Calculated properties

crystal, symmetry, system, theory, remark, ¹H isotropic hyperfine coupling constant [MHz], ¹H anisotropic hyperfine constant b (A∥ = a + 2b) [MHz], atomic spin population (Voronoi partitioning) [electrons]
monoclinic HfO2, P21/c, "interstitial H next to interstitial N, charge +1, spin 1/2, about C1 symmetry, nucleus: H with 1 N at 1.05 Å and 1 Hf at 2.48 Å, part of the defect, 1.05 Å from the atom with the most spin", r2SCAN on HSE06 geometries, this charge is never the stable one, -45.0, 23.9, 0.034